## HfTaGe in I4/mmm
r2SCAN results
E$_f$: -0.6 eV per atom

## Cs$_2$AgTaS$_4$ in Fddd
r2SCAN+rVV10 results
second-order elastic constant C$_{44}$: 3.7 GPa
second-order elastic constant C$_{55}$: 3.5 GPa
second-order elastic constant C$_{66}$: 12.5 GPa

## FrYbSe$_2$ in R-3m
r2SCAN+rVV10 results
D(E$_F$) with spin-orbit interaction: 0.79 per eV per atom

## YScGa in P-62m
r2SCAN results
optical reflectivity R at 450 nm: 43 %
optical reflectivity R at 550 nm: 49 %
optical reflectivity R at 633 nm: 55 %
optical reflectivity R at 650 nm: 54 %

## CaMg$_8$Al$_4$ in I4/mmm
r2SCAN results
free-carrier plasma energy without interband screening: 5.13 eV
minimum unscreened plasma energy over polarizations: 4.46 eV
lowest bulk plasmon energy: 12.01 eV
plasmonic FOM (−Re ε/Im ε) at 633 nm: 1.2
solar absorptance of an opaque sample: 20 %
daylight transmission at 10 nm thickness: 18 %

## NaTl$_2$AgSe$_2$ in Ibam
r2SCAN+rVV10 results
calculated energy gap: 1.0 eV

## LaCo$_2$GeB in I4mm
r2SCAN results
E$_f$: -0.4 eV per atom

## Ca4ZnGa3 in Pmm2
r2SCAN results
volume-specific absorption cross-section σ$_{abs}$/V of a small sphere in H₂O (400–700 nm): 29 μm²/μm³
volume-specific absorption cross-section σ$_{abs}$/V of a small sphere in H₂O (700–1350 nm): 5.0 μm²/μm³